- triclinic ordered Hf₀.₈₇₅Ti₀.₁₂₅O₂ (P1, No. 1): r²SCAN (remark: signs depend on the cell's orientation) e21 2.24 C m⁻², e22 2.46 C m⁻², e23 3.55 C m⁻², e24 0.27 C m⁻², e25 -0.37 C m⁻², e26 0.14 C m⁻²
- triclinic ordered CuIn₀.₅Al₀.₅Se₀.₅S₁.₅ (P1, No. 1): r²SCAN (remark: signs depend on the cell's orientation) e31 0.01 C m⁻², e32 0.00 C m⁻², e33 0.00 C m⁻², e34 0.00 C m⁻², e35 -0.01 C m⁻², e36 0.21 C m⁻²
- monoclinic Ir1 S1 Si1 (P2₁, No. 4): r²SCAN (remark: signs depend on the cell's orientation) e14 -0.02 C m⁻², e16 -0.12 C m⁻², e21 -0.05 C m⁻², e22 -0.20 C m⁻², e23 -0.04 C m⁻², e25 0.10 C m⁻²
- monoclinic Cd2 O1 S1 (Cm, No. 8): r²SCAN (remark: signs depend on the cell's orientation) e31 0.29 C m⁻², e32 -0.67 C m⁻², e33 0.08 C m⁻², e35 -0.39 C m⁻²